DFT results

m-zirconium oxide, point defect O_i, charge -1, spin 1/2, about C1 symmetry, nucleus: Zr with 7 O at 2.06 to 2.29 Å, 3.19 Å from the atom with the most spin by PBEsol on HSE06 geometries (remark: this charge is never the stable one; the isotropic part lacks core polarization) -> axial ⁹¹Zr hyperfine coupling b (A∥ = a + 2b) 0.19 MHz
an O vacancy in a stack of monoclinic HfO2(010) between Mo(110) electrodes with 5.6 more O per nm², 1.7 Å from the electrode's outer plane at interface 2, at a site bonded to 2 Hf + 2 Mo, 9.4×10¹³ per cm² by LAK (remark: one site in one model; only its sign was checked against measurements) -> shift of the electron barrier (positive if the effective work function rises) -0.06 eV
3R-molybdenum(IV) sulfide (space group No. 160), point defect Mg_i by DD-RSH-CAM (remark: a lower state may be missing; a further charge may be stable; this method missed its lab check) -> highest stable charge 2 e, lowest stable charge 0.00 e
amorphous Ga2O3, Ga atom (bonded to 4 O; 3.77 Å from the defect) at an O vacancy (charge 0; the missing O was bonded to 3 Ga; nearest metals Ga at 1.5 Å, Ga at 1.6 Å, Ga at 2.2 Å, Ga at 3.4 Å and Ga at 3.5 Å) by LAK on r2SCAN geometries (remark: such values missed their lab check; a learned potential made the glass) -> quadrupole coupling C_Q of ⁷¹Ga 16.1 MHz
GaN, layered hexagonal, buckling suppressed by constraint, cation-site dopants Li (2.08%) and Zr (4.17%), stress-free, Ga45Zr2LiN48 SQS supercell, one configuration by r2SCAN+rVV10 -> volume per cation site 22.46 Å³, c/a ratio 1.417
AlCu (space group No. 12), point defect V_Cu, unit cell angle β = 125° by RPBE + transition-state theory with r2SCAN vibrations (remark: the same calculation in r2SCAN missed its lab check on diffusion in compounds) -> log10 of the defect's own diffusion coefficient in cm²/s at 300 °C (along a) -10.6
solid Ga2(C10H22N2O2)(Me)4 (C10H22N2O2 has SMILES CC(C)(C)N([O-])CCN([O-])C(C)(C)C), molecular solid, C2/c, 2 f.u. per primitive cell by rev-vdW-DF2 -> density 1.418 g/cm³, lattice constant along the unique axis 7.459 Å
gaseous Ta(SiMe3)F4, name: tetrafluoro(trimethylsilyl)tantalum by ωB97M-V//ωB97X-D3(BJ) -> Si 3p share of the orbital emptied by vertical ionization 30 %, Ta 5d share of the orbital emptied by vertical ionization 29 %, C 2p share of the orbital emptied by vertical ionization 12 %, Ta 6s share of the orbital emptied by vertical ionization 11 %, H 1s share of the orbital emptied by vertical ionization 7 %, F 2p share of the orbital emptied by vertical ionization 4 %